DFT results

r2SCAN+rVV10 predicts that P42/nmc-phase ZrO2 whose cation sites are 12.5% Sc and whose anion sites are 6.25% F (fully relaxed Zr28Sc4O60F4 supercell, one special quasi-random structure) has an effective coordination number of Sc of 6.4, a mean bond length of Sc of 2.133 Å, an effective coordination number of Zr of 6.6, a mean bond length of Zr of 2.148 Å, an effective coordination number of O of 3.3 and a mean bond length of O of 2.144 Å.